First-principles data

Within PBEsol (partly with r2SCAN force constants) + T-matrix and Boltzmann transport, the P_i defect in 4H-SiC (4H polytype, charge +3, no free-carrier scattering, 1e20 defects/cm³, averaged over directions) (remark: the same calculation in r2SCAN missed its lab check on dopants that give free carriers; the defect's scattering is probably a little low; from a small supercell, whose images affect the defect strongly; the force constants are rough) is found to have a κL (300 K, massless defect, IFC perturbation only) of 276 W/m·K.
Within harmonic transition-state theory on r2SCAN+rVV10//rev-vdW-DF2, the reaction PO* → O* + P* on Ni/Si-terminated NiSi(111) (remark: the same calculation in rev-vdW-DF2 missed its lab check on barriers; no saddle, as the path falls straight to the products) is found to have a log10(k1/s⁻¹), forward step, T = 200 °C of 9.7, a log10(k1/s⁻¹), forward step, T = 300 °C of 10.2, a log10(k1/s⁻¹), forward step, T = 400 °C of 10.6 and a log₁₀(k_−1/s⁻¹), reverse step, per site with θ = 1 for each reacting adsorbate, T = 300 °C of 2.5.
Within ωB97M-V//PBE0-D3(BJ), the gas-phase reaction WO(NEt2)4 → WO(NEt2)3 + NEt2 (remark: not checked against measurements) is found to have a bond dissociation enthalpy at 298 K of 228.3 kJ/mol, a ΔGr at 298 K and 1 bar of 149 kJ/mol, a ΔGr at 500 K and 1 bar of 97 kJ/mol and a ΔGr at 700 K and 1 bar of 47 kJ/mol.
Within r2SCAN with HSE06 band edges, the As_Ba defect in tetragonal perovskite BaTiO3 (in the growth that favours it most, with chemical potentials relative to the elements of 0 eV for As and -4.47 eV for Ba) (remark: the perfect host is probably unstable at 0 K; not checked against measurements) is found to have an E_form at the VBM (q = +3) of -2.26 eV, an E_form at the VBM (q = +2) of -2.03 eV, an E_form at the VBM (q = +1) of -1.42 eV and a formation energy with the Fermi level at midgap of 0.24 eV.
Within B2GP-PLYP-D3(BJ)//ωB97X-D3(BJ), H⁻ formation from gaseous IrH2 by electron-induced ion-pair dissociation, leaving IrH⁺ (remark: not checked against measurements) is found to have a thermochemical onset at 0 K of 11.31 eV.
oxygen vacancy in amorphous mixed In–Zn oxide, metal ratio In:Zn = 1:5 (150-atom sample no. 3) was studied in DFT (r2SCAN) (remark: a learned potential made the glass; not checked against measurements; corrected for the glass's own relaxation; a lower path may be missing), where its long-range migration barrier from the lowest-energy site, charge state +2 equals 1.21 eV.
Within LAK on r2SCAN geometries, cubic SiC (3C, F-43m) doped with 7.6×10²⁰ cm⁻³ B (1.56% of the C sites) (periodic array of neutral dopants, at the undoped r2SCAN lattice, no spin-orbit coupling) (remark: not checked against measurements; its carriers are neither clearly free nor bound; the valence band edge is ill-defined) is found to have a calculated VBM-referenced mean energy of the in-gap impurity band (IB) for minority spin of 0.22 eV, a calculated onset of the impurity band in the gap (minority spin, VBM set to zero) of 0.03 eV, a calculated upper limit of the minority-spin band of impurity gap states above the valence-band maximum (VBM) of 0.34 eV, a degree of filling of the minority-spin dopant band in the forbidden gap of 53 %, a dopant (B) contribution to the spin-minority defect band in the gap of 18 % and a weight on the first coordination shell of B of the minority-spin impurity band (IB) within the bandgap of 17 %.
gaseous [AlH3]2 (name: aluminium trihydride dimer) was studied in binary-encounter-Bethe (BEB) theory on Hartree-Fock orbitals with an ωB97M-V threshold (remark: not checked against measurements), where its 100 eV total electron ionisation (EI) cross-section equals 7.60 Å², its 200 eV total electron ionisation (EI) cross-section equals 5.50 Å², its 500 eV total electron ionisation (EI) cross-section equals 3.00 Å² and its 1000 eV total electron ionisation (EI) cross-section equals 1.76 Å².
Cu on B's site in BN [F-43m] (in its lowest form at each charge) was studied in hybrid DFT (HSE06) (remark: not checked against measurements), where its ΔEf (q = 0) at a hydrostatic volume change ΔV/V0 = -1.5% equals 333 meV, its ΔEf (q = 0) at a hydrostatic volume change ΔV/V0 = +1.5% equals -325 meV, its ΔEf at -2% biaxial strain in the (001) plane, lowest-energy defect orientation, q = 0 equals 547 meV, its ΔEf at +2% biaxial strain in the (001) plane, lowest-energy defect orientation, q = 0 equals -770 meV, its strain-induced shift in formation energy for the lowest-energy defect orientation, uniaxial stress along [110], -1% strain, q = 0 equals 137 meV and its strain-induced shift in formation energy for the lowest-energy defect orientation, uniaxial stress along [110], +1% strain, q = 0 equals -253 meV.
Within rev-vdW-DF2, the band of the antisymmetric Mo-O stretch of O bonded to three Mo (the higher in wavenumber of 2 such; 8 modes per cell) on Mo(110), with half a layer of O in threefold hollows (2×1) (1.1 nm² cell) (remark: such values missed their lab check in r2SCAN+rVV10) is found to have a harmonic band position averaged over modes with intensities as weights of 437 cm-1.
Within rev-vdW-DF2, the reaction Ru(C2H5)Cp(CO)2* + H* → Ru(C2H5)(CO)2* + CpH* on Ru(10-15) (remark: this method missed its lab check; only an estimate, as no saddle converged) is found to have an ETS − EIS, with the reactants adsorbed separately as the initial state of 1.73 eV.
the gas-phase unimolecular decomposition of the SnFCl3 cation to SnFCl2 + Cl⁺ was studied in ωB97M-V//ωB97X-D3(BJ) (remark: not checked against measurements), where its dissociation energy at 0 K equals 4.97 eV.